{"compound": "CdGa₄Sb₄Se", "space_group": "R3m", "system": "Se_Sb defect, site 3a at 0 0 0.95, in the growth that favours it most", "method": "r2SCAN+rVV10 with HSE06 band edges", "formation energy with Fermi level at valence band top (charge +1) [eV]": 0.15, "formation energy with Fermi level at valence band top (charge 0) [eV]": 0.94}
{"compound": "orthorhombic silicon(IV) selenide", "system": "P_Si defect", "method": "r2SCAN+rVV10 with HSE06 band edges", "transition level above valence band (+1/0) [eV]": 1.28, "transition level below conduction band (+1/0) [eV]": 1.34, "transition level above valence band (0/-1) [eV]": 1.60, "transition level below conduction band (0/-1) [eV]": 1.02}
{"compound": "Nb₉O₂₁(PO₄)", "space_group": "I4̄", "system": "Ta_Nb defect, site 2a at 0 0 0", "method": "r2SCAN with HSE06 band edges", "remark": "By its imaginary polar vibration the perfect crystal would distort at 0 K, and these numbers are for the undistorted form; Its formation energy is below zero at every Fermi level, so either the crystal takes up this defect in bulk, or a competing phase that would limit it isn't listed", "unpaired electrons (charge +3)": 1, "unpaired electrons (charge +2)": 0.00, "unpaired electrons (charge 0)": 0.00}
{"compound": "Ge₂MoF₈", "space_group": "P1̄", "method": "r2SCAN+U+rVV10", "energy above hull [meV/atom]": 106, "density [g/cm³]": 4.19}
{"compound": "AsSe₂", "space_group": "C2", "system": "Br_Se defect, site 4c at 0.17 0.79 0.85, in the growth that favours it most", "method": "r2SCAN+rVV10 with HSE06 band edges", "formation energy with Fermi level at valence band top (charge +1) [eV]": 0.45, "formation energy with Fermi level at valence band top (charge 0) [eV]": 1.44, "formation energy with Fermi level at valence band top (charge -1) [eV]": 2.79}
{"compound": "CeRu₂B₂ (001) surface", "space_group": "Fddd", "system": "terminated by Ru over CeB₂", "method": "r2SCAN meta-GGA", "moment within spheres of topmost atoms (Ce) [μB]": 0.02}
{"compound": "diamond-cubic carbon", "system": "interstitial Ge (Geᵢ) diffusion, net charge 0, unpaired electrons: 2", "method": "RPA+ on r2SCAN's orbitals", "remark": "If the spin changes on the way, to 0 unpaired electrons, the barrier in r2SCAN could be as low as 7.22 eV, or lower if opposite spins part; If the spin changes on the way, to 0 unpaired electrons, the barrier in HSE06 could be as low as 7.20 eV, or lower if opposite spins part; The program warned of lost_moment", "migration barrier (in all three dimensions) [eV]": 7.90}
{"compound": "Sb₂TeSe₂ (0001) surface", "space_group": "R3̄m", "system": "terminated by Se over Sb", "method": "r2SCAN+rVV10", "outer atoms move out from slab middle (Se) [Å]": -0.01}
{"compound": "ZnFeSnO4", "space_group": "Imma", "system": "(011) surface, ending in half a plane of Sn over Zn", "method": "r2SCAN meta-GGA", "moment within spheres of topmost atoms (Fe) [μB]": 3.54}
{"compound": "MgAl2O4 spinel", "space_group": "Fd-3m", "system": "Mg migration by the interstitial mechanism, charge: 2, path: the easiest", "method": "r2SCAN on a learned potential's paths", "migration barrier [eV]": 0.24}
{"compound": "AcBi3S6", "space_group": "P21/m", "system": "interstitial S, in the growth that favours it most", "method": "r2SCAN+rVV10 with HSE06 band edges", "remark": "further charges may be stable", "formation energy with Fermi level at valence band top (charge -2) [eV]": 4.32}
{"compound": "URhIn (101̄0) surface", "space_group": "P6̄2m", "system": "terminated by U over Rh", "method": "r2SCAN meta-GGA", "moment within spheres of topmost atoms (U) [μB]": 2.32}
{"compound": "α-quartz silicon(IV) oxide", "system": "(Mg_Si–S_O) defect complex", "method": "HSE06 hybrid DFT", "remark": "Mg_Si–S_O(+3) has rearranged away from the named sites; Mg_Si–S_O(+3) may not be converged; the host may rearrange around Mg_Si–S_O(+3); the host may rearrange around Mg_Si(+1); a lower state of Mg_Si(+1) may be missing; S_O(+2) may not be converged; the host may rearrange around S_O(+2)", "binding energy (positive if they attract) (Mg_Si(+1) + S_O(+2) → Mg_Si–S_O(+3)) [eV]": 7.17}
{"compound": "cubic zinc telluride (110) surface", "system": "terminated by ZnTe over ZnTe", "method": "r2SCAN+rVV10", "outer atoms move out from slab middle (Zn) [Å]": -0.54, "outer atoms move out from slab middle (Te) [Å]": 0.20}
{"compound": "monazite-type BiPO4", "space_group": "P21/c", "system": "S on O's site, site 4e at 0.18 0.51 0.24, in the growth that favours it most", "method": "r2SCAN with HSE06 band edges", "remark": "further charges may be stable", "formation energy with Fermi level at valence band top (charge +4) [eV]": -4.37, "formation energy with Fermi level at valence band top (charge +3) [eV]": -2.51, "formation energy with Fermi level at valence band top (charge +2) [eV]": -1.70, "formation energy with Fermi level at valence band top (charge +1) [eV]": 0.02, "formation energy with Fermi level at valence band top (charge 0) [eV]": 1.42, "formation energy with Fermi level at valence band top (charge -1) [eV]": 6.61}
{"compound": "Ca₃B₂N₄", "space_group": "Pnnm", "system": "Si_B defect, site 8h at 0.24 0.0 0.26, in the growth that favours it most", "method": "r2SCAN with HSE06 band edges", "remark": "further charges may be stable", "formation energy with Fermi level at valence band top (charge +1) [eV]": 0.17, "formation energy with Fermi level at valence band top (charge -1) [eV]": 4.85}